DFT results

compound & case & functional & remark & highest overall climb for the wall to pass the defect (easier direction) [eV] & highest overall climb for the wall to pass the defect (harder direction) [eV] \\
\hline
Al vacancy at the 180° domain wall on (21-30) in wurtzite AlN & array of kinks spaced 2.5 cells apart on an IDB*, wall moves as the kinks move, defect of charge -3, wall area 123 Å²/defect & LDA on r²SCAN+rVV10 geometries & not checked against measurements; uncorrected for its images' field, which can attract the wall & 2.242 & 2.284 \\